We ran PBEsol on a neutral vacant O site (Vac<sub>O</sub>) (next to 1 Hf and 2 Nb) in monoclinic HfNb<sub>2</sub>TiO<sub>8</sub> [No. 5] (36-atom simulation cell, with respect to the elemental phases) (remark: doubtful) and found that its ΔE<sub>f</sub> is 5.71 eV.

We ran PET-OMat-S (machine-learned potential) on a neutral interstitial H atom (H<sub>i</sub>) in monoclinic Sr<sub>6</sub>ZnIn [No. 12] (32-atom simulation cell, with respect to the elemental phases) and found that its ΔE<sub>f</sub> is -0.69 eV.